Formula & Space group & System & Method & Remark & Result \\
\hline
non-crystalline In–Ga–Zn oxide with [In]:[Ga]:[Zn] = 4:1:1 & - & H atom (of a hydroxyl; nearest O at 0.992 and 1.68 Å; its O has Ga at 1.99 Å (which has 5 O), In at 2.23 Å (6 O)) at interstitial H (charge -1; as a hydroxyl; nearest metals Ga at 2.5 Å, In at 2.6 Å, In at 2.7 Å, Ga at 2.8 Å and In at 3.1 Å) & LAK on r²SCAN geometries & such values missed their lab check, which had only other elements; a learned potential made the glass; metals trap two of the electrons, and in HSE06 such forms are almost never as stable as charge +1; includes a lasting rearrangement of the glass & quadrupole coupling C_Q of ²H 0.205 MHz; field-gradient asymmetry η 0.04 \\
the gas-phase dissociative ionization e⁻ + LaMe2 → LaMe + CH3⁺ + 2 e⁻ & - & - & r²SCAN-D4//ωB97X-D3(BJ) & not checked against measurements & thermochemical threshold energy at 0 K 12.56 eV \\
bare Ru(0001) & - & reaction Ru(tmm)(CO)3 → Ru(tmm)(CO)2* + CO* (Ru(tmm)(CO)3 = tricarbonyl(trimethylenemethane)ruthenium) at a full inhibitor layer of 3-hexyne (bound by hexyne → C6H9* + ½ H2; 3.2 per nm²), less one molecule per cell,, 1.57 nm² cell & r²SCAN+rVV10 & the inhibitors move aside, over an unknown barrier & reacting Ru-C distance at the transition state (shorter of two) 2.66 Å; reacting Ru-C distance at the transition state (longer of two) 2.73 Å; reacting Ru-Ru distance at the transition state 2.92 Å \\
gas-phase dissociative ionization e⁻ + RuCpH → RuH⁺ + Cp + 2 e⁻ & - & - & ωB97M-V//ωB97X-D3(BJ) & not checked against measurements; a ground state's spin is unsure & thermochemical threshold energy at 0 K 11.98 eV \\
adsorption structure of ZnCl2 on bare, non-hydroxylated β-Ga2O3(010) & - & intact molecule, surface coverage 0.73 nm^-2 & RPBE-D3//r²SCAN+rVV10 & not checked against measurements; the surface is metastable, as it has a lower form; at best metastable, as a reacted form is lower in r2SCAN+rVV10 & adsorption energy (negative if bound) -2.25 eV \\
AlMe2Cl adsorbed on bare TiN(111), ending in Ti & - & intact molecule, surface coverage 1.08 nm^-2 & r²SCAN+rVV10 & the slab's magnetism is unchecked; the slab's magnetism is probably much exaggerated; at best metastable, as a reacted form is lower in r2SCAN+rVV10 & shortest bond from adsorbate Al to surface Ti 2.65 Å; shortest bond from adsorbate C to surface Ti 2.38 Å; shortest bond from adsorbate H to surface Ti 2.01 Å; largest change in Al-C bond length on adsorption 0.173 Å; largest change in C-H bond length on adsorption 0.149 Å \\
otherwise H-covered Si(001)-2×1 & - & reaction F* + H* → HF(g) (recombinative desorption) at the two atoms of one dimer (Si-F and Ge-H), 2.36 nm² cell & r²SCAN+rVV10 & this method missed its lab check on barriers & activation barrier 2.55 eV; reverse barrier (from the adsorbed products) 0.02 eV; overall barrier (largest rise from any state to a later one, desorption included) 2.87 eV \\
low-density a-InGaZnO4 (ρ = 5.24 g/cm³) & - & Ga atom (bonded to 5 O; 3.79 Å from the defect) at an O vacancy (charge +2; the missing O was bonded to 2 In and 2 Zn; nearest metals In at 2.0 Å, Zn at 2.2 Å, Zn at 2.3 Å, Ga at 3.4 Å and Ga at 3.8 Å) & LAK on r²SCAN geometries & such values missed their lab check; a learned potential made the glass; includes a lasting rearrangement of the glass & quadrupole coupling C_Q of ⁷¹Ga -15.3 MHz \\
tetragonal LaMgSi2 & I41/amd, #141 & r2SCAN-optimized geometry & r²SCAN & - & mean Fermi velocity 6.52 ×10⁵ m/s \\
CHC(C)O adsorbed on the Rh(211) surface precovered with 5.6 × 10^14 O atoms/cm² & - & A = 1.07 nm² & rev-vdW-DF2 & this method missed its lab check on clean surfaces; the search may have missed a lower arrangement of the layer & formation energy (against CH4(g), H2O(g) and H2(g)) 4.30 eV; change in adsorption energy from the clean surface (positive if weaker) 0.85 eV \\
an O vacancy with added 2 H near the interface of amorphous HfO2 on amorphous InGaZn4O7 & - & 6.7 Å into the amorphous InGaZn4O7 from interface 1 & HSE & one site in one model; a lower structure may be missing; the passivant doesn't stay bonded at the defect; includes a wider rearrangement of the stack; not checked against measurements & binding energy (positive if bound) relative to 2 free H atoms (Fermi level at the VBM of amorphous InGaZn4O7) 9.27 eV; binding energy (positive if bound) relative to 2 free H atoms (Fermi level at mid-gap of amorphous InGaZn4O7) 6.80 eV; binding energy (positive if bound) relative to 2 free H atoms (Fermi level at the CBM of amorphous InGaZn4O7) 4.32 eV \\
hexagonal aluminium nitride (AlN) & P63mc, #186 & hexagonal wurtzite, stretched by the same strain along both axes in (10-10), thickness unconstrained & r²SCAN & - & strain normal to the plane (at 0.8% biaxial strain) -0.5 %; strain normal to the plane (at 2% biaxial strain) -1.1 %; strain normal to the plane (at 4% biaxial strain) -2.2 %; strain normal to the plane (at 6% biaxial strain) -3.1 %; strain normal to the plane (at 8% biaxial strain) -4.0 %; strain normal to the plane (at 10% biaxial strain) -4.9 % \\
Fe adatom defect in free-standing monolayer WS2 (2H phase) & - & - & r²SCAN+rVV10+SOC & such values missed their lab check & transition level above valence band (+1/0) 0.79 eV; transition level below conduction band (+1/0) 0.92 eV; transition level relative to the vacuum level (+1/0) -4.93 eV \\
4H-carborundum & - & O interstitial (O(i)), 4H, q = -2, without phonon-carrier scattering, n_def = 1×10²⁰ cm⁻³ & HSE06 (partly with r²SCAN force constants) + T-matrix and Boltzmann transport & the same calculation in r2SCAN missed its lab check on dopants that give free carriers; the defect's scattering is probably a little low & mean phonon-defect scattering rate (2 THz) 0.21 ns⁻¹; mean phonon-defect scattering rate (3 THz) 1.0 ns⁻¹; mean phonon-defect scattering rate (4 THz) 3.3 ns⁻¹; mean phonon-defect scattering rate (6 THz) 18 ns⁻¹; mean phonon-defect scattering rate (8 THz) 78 ns⁻¹; mean phonon-defect scattering rate (12 THz) 68 ns⁻¹ \\
B segregated to the coincidence interface between Ir(111) and Ti(0001) & - & one solute atom per 1.02 nm², with Ti strained 2.7% and 2.7% to fit a 16:13 surface-cell match at 13.9° rotation & GGA-PBEsol & the same calculation in r2SCAN missed its lab check; an idealized interface, with no sites tried inside the Ti; the interface's composition is only metastable; the conductor would break within itself first & Rice-Wang change in the work of separation per solute atom (negative if embrittling) (solute on the Ti fracture surface) 0.26 eV \\
pseudomorphic V/fcc-Co(111) & - & - & r²SCAN+rVV10 & - & lower principal misfit strain (positive if stretched) (against its own bcc (110)) -16.7 %; higher principal misfit strain (positive if stretched) (against its own bcc (110)) 2.0 %; biaxial misfit strain (positive if stretched) (against fcc (111) at the same volume per atom) -6.5 % \\
surface reaction NbI5_ads + Si_ads → NbI4_ads + SiI_ads on Si-terminated NbSi2(10-12) & - & - & harmonic transition-state theory on rev-vdW-DF2 & this method missed its lab check on barriers; the surface itself rearranges; a pose with a barely broken bond is lower; only an estimate, as no saddle converged & log10 of the backward rate constant in s⁻¹ (300 °C, per site at unit coverages) -3.1 \\
gas-phase dissociation ZnCl(NEtMe) → Zn(NEtMe) + Cl & - & - & PBE0-D3(BJ)//ωB97X-D3(BJ) & not checked against measurements & bond dissociation energy at 0 K 4.57 eV \\
Zr2Al2O7 in non-crystalline form & - & reaction Al-O + NH3 → Al-NH2 + H-O of one molecule with one Al-O bond, local environment of one typical 1.85 Å bond: 6 O around the attacked Al, 2 Al and 1 Zr around the leaving O, whose remaining bonds make 111° and 114° with that bond & r²SCAN on r²SCAN+rVV10 geometries & not checked against measurements; a learned potential made the glass; other bonds change too; the search is unsure in glasses with a metal & energy of the molecule beside the bond before it reacts (relative to the free gas and the empty glass) 2.60 eV \\
the gas-phase dissociative electron attachment e⁻ + BiPh → Bi⁻ + Ph & - & - & ωB97M-V//ωB97X-D3(BJ) & not checked against measurements & thermochemical threshold energy at 0 K 1.18 eV \\
clean Ge(001)-2×1, strained by −3.0% in its plane & - & reaction AsH3(g) → AsH2* + H* (dissociative adsorption) at the two atoms of one dimer (bare Ge and bare Ge), 2.41 nm² cell & r²SCAN+rVV10 & this method missed its lab check on barriers & activation barrier (from the adsorbed state) 0.76 eV; transition-state energy (relative to the separated reactants) -0.07 eV; reverse barrier 1.66 eV \\
the gas-phase dissociation YOBr⁻ → YO + Br⁻ & - & - & ωB97M-V//ωB97X-D3(BJ) & not checked against measurements & dissociation energy at 0 K 2.21 eV \\
SrAu2Sn2 & P4/nmm & r2SCAN structure & PBEsol + Boltzmann transport with a constant mean free path & not checked against measurements & transverse orbital magnetoresistance Δρ/ρ (averaged over three axes, with field times mean free path at 100 T nm) 3.3 %; transverse orbital magnetoresistance Δρ/ρ (averaged over three axes, with field times mean free path at 1000 T nm) 69 %; longitudinal orbital magnetoresistance Δρ/ρ (averaged over three axes, with field times mean free path at 100 T nm) 1.4 %; longitudinal orbital magnetoresistance Δρ/ρ (averaged over three axes, with field times mean free path at 1000 T nm) 19 % \\
regular network Si-O bond near the interface of a-InGaZnO4 with an a-SiO2 overlayer & - & 0.4 Å into the amorphous InGaZnO4 from interface 1, total charge 0, reaction: among the atoms of Si-O + a free H atom, a step that breaks In-O, In-O and Zn-O and forms In-O, Zn-O, Zn-O and O-H & RPBE & one path at one site in one model; not checked against measurements & energy of the initial state relative to the neutral site alone and a free H atom 0.70 eV \\